Simulation summary

Formula  Symmetry  Case  Functional  Remark  Result
free-standing (101) slab of tetragonal (P42/nmc) HfO2 with 5 cation layers  -  (a, b, c) = (3.6, 3.6, 5.2) Å for indexing, 2:1 F-for-O exchange on both faces, 4 O replaced per face per 45 Å² cell  r2SCAN on r2SCAN+rVV10 geometries  not checked against measurements; it may have no barrier to the lower form; only metastable  γ_surf (mean of both faces, relative to the crystal and free HF and H2O at 0 K) -1.14 J m⁻²; formation energy relative to bulk monoclinic P21/c and gas-phase HF and H2O at 0 K -169.6 meV per cation; ΔE per O → 2 F exchange vs. the bare slab (HF in, H2O out, negative if favorable) -1.711 eV; absolute electrostatic potential energy difference between the vacuum regions on either side of the slab 0.00 eV
freestanding (110)-oriented film of rocksalt MgO (Fm-3m, 10 cation layers thick)  -  in-plane lattice: relaxed, reference area: as cut, surfaces: bare  PBEsol on r2SCAN+rVV10 geometries  not checked against measurements  γ_surf (mean of both faces) 2.21 J m⁻²; energy relative to the bulk rock salt (Fm-3m) phase 342.1 meV per cation; absolute electrostatic potential energy difference between the vacuum regions on either side of the slab 0.00 eV
a free-standing (110) film of 3 cation layers cut from zinc blende (F-43m) ZnO  -  indexed on a 4.5 × 4.5 × 4.5 Å cell, bare  LDA on r2SCAN+rVV10 geometries  not checked against measurements  γ_surf (mean of both faces) 1.25 J m⁻²; energy referenced to the bulk hexagonal wurtzite (P63mc) crystal 771.6 meV per cation; energy of the crystal that it was cut from relative to the bulk wurtzite (P63mc) phase 13.2 meV per cation; absolute electrostatic potential energy difference between the vacuum regions on either side of the slab 0.00 eV
isolated slab with 3 metal-atom layers built from bulk ferroelectric Pca21 ZrO2 in the (111) orientation  -  c as polar axis, F⁻ bound to the positive polar surface and F on O sites of the negative one, areal density 1 per 46 Å² each  LDA on r2SCAN+rVV10 geometries  not checked against measurements  γ_surf (mean of both faces, relative to the crystal and free HF and H2O at 0 K) 0.96 J m⁻²; formation energy relative to bulk monoclinic P21/c and gas-phase HF and H2O at 0 K 497.0 meV per cation; parent-crystal ΔE vs. bulk monoclinic (P21/c) 40.1 meV per cation; formation energy per surface charge pair from the bare film and HF, with H2O as byproduct (negative values are favorable) -2.863 eV; ΔE_vac (P+ surface minus P− surface) 0.29 eV
Ru  P63/mmc  (3-1-20) surface, unreconstructed, terrace ending in a close pair of planes, vicinal to (10-10), lowest-energy edge termination in PBEsol, whose least coordinated atom is Ru with 7 neighbours  LDA on rescaled PBEsol geometries  not checked against measurements  γ_surf 4.00 J m⁻²
Ir (iridium)  No. 225  (401) slab, stepped surface with (100) terraces, unreconstructed  RPBE on rescaled PBEsol geometries  not checked against measurements  γ_surf 2.76 J m⁻²
unsupported 8-cation-layer slab model of the (01-12) surface of α-Al2O3 (corundum, R-3c)  -  indexing cell 4.8 Å × 4.8 Å × 13.0 Å, HCl uptake of 1 per 24 Å² per side  PBEsol on r2SCAN+rVV10 geometries  not checked against measurements  γ_surf (mean of both faces, relative to the crystal and free HCl at 0 K) 0.63 J m⁻²; relative energy (bulk R-3c corundum plus free HCl at 0 K taken as zero) 119.3 meV per cation; energy of adsorption on the initially bare film, per HCl (negative when energetically favoured) -1.828 eV
freestanding 6-cation-layer (100) slab cleaved from bulk C2/m β-Ga2O3  -  planes indexed in a 12.2 × 3.0 × 5.8 Å lattice, (2×1) surface mesh, loading of 2 H2O/35 Å² on each face  PBEsol on r2SCAN+rVV10 geometries  the same calculation in r2SCAN+rVV10 missed its lab check  γ_surf (mean of both faces, relative to the crystal and free H2O at 0 K) -0.03 J m⁻²; energy of adsorption on the initially bare film, per H2O (negative when energetically favoured) -0.688 eV